Simulation summary

r2SCAN+rVV10 gives the (10-12) surface of HgAs2O6 (P-31m) a surface energy of 0.8 J/m². HSEsol predicts that hexagonal CsRbTe (P-62m, #189) has a volume of 47 Å³ per atom. r²SCAN predicts that Sr2MgO2(SO4) (Pca21) has a density of 3.73 g/cm³, an energy above competing phases of 72 meV/atom and a cohesive energy of 5.10 eV/atom. r²SCAN gives hexagonal GdFe3Be2 (P6/mmm, #191) a volume of 13 Å³ per atom. r²SCAN predicts that rhombohedral ordered Hf0.25Ti0.75 (R-3m, #166) has an energy of formation of 0.1 eV per atom. r²SCAN gives tetragonal MnCoGe4 (I4/m, #87) a density of 7.40 g/cm³, an energy above competing phases of 163 meV/atom, a cohesive energy of 3.87 eV/atom and a states at Fermi level of 0.23 per eV per atom. r2SCAN+rVV10 gives triclinic Y4TiF16 (P-1, #2) a volume of 13 Å³ per atom. r2SCAN+rVV10 gives Te2Se2O3 (P-1) a net moment of 0.0 μB per atom. r2SCAN+U+rVV10 predicts that orthorhombic NdNi2SbO6 (P212121, #19) has a density of 6.79 g/cm³ and an energy above competing phases of 42 meV/atom. r²SCAN predicts that orthorhombic La4Mn3ZnSi4B12 (C222, #21) has a largest atomic moment of 3.60 μB, a magnetisation of 0.00 T, a size of the spin polarisation at Fermi level of 0.00 % and a lead of parallel spins over the best other order of -118.9 meV per magnetic atom. r2SCAN+rVV10 gives monoclinic InGaSe (P21/m, #11) a density of 5.77 g/cm³, an energy above competing phases of 16 meV/atom, a cohesive energy of 3.23 eV/atom and a states at Fermi level of 0.11 per eV per atom. G0W0 from HSE06 with spin-orbit coupling predicts that cubic Hg4Po3Te (P-43m, #215) (start: HSE06) has a margin of the class by G0W0 of 1.98 eV, an inversion energy by G0W0 (negative if inverted) of -1.98 eV and a lasting inversion energy by G0W0 of -1.98 eV.